Nb2Cr3Co in R-3m, neutral chromium-on-cobalt antisite, 24-atom supercell
functional: r²SCAN
density of states within about 0.4 eV of the Fermi level: 1.210 states/eV per atom

Li7Mn5O12 in P2/m, iron on the manganese site (site 1 of 3), 1 in every 10 substituted
functional: HSE06
net spin moment of the cell: 27 μB
largest spin moment on one atom: 3.655 μB

CuAl4 in R-3m, (10-11) surface, 7.3 Å film
functional: HISS
remark: doubtful
density of states within about 0.2 eV of the Fermi level: 0.319 states/eV per atom

SrVCoP2 in I-4m2
functional: r²SCAN
lattice constant a: 3.835 Å
lattice constant c: 12.14 Å

Ba2SiO2S2 in P21/m
functional: PBEsol
transverse speed of sound in a polycrystal: 2.272 km/s
elastic Debye temperature: 271.9 K

Fe5Sn in C2/m, (100) surface, 14.3 Å film
functional: r²SCAN
calculated band gap: 0.0 eV

Y4Bi3 in I-43d, neutral yttrium vacancy, 28-atom supercell
functional: r²SCAN+SOC
density of states within about 0.4 eV of the Fermi level: 0.850 states/eV per atom

BaTlSb in P6_3mc, (10-10) surface, 16.7 Å slab
functional: r²SCAN
calculated smallest direct gap: 0.692 eV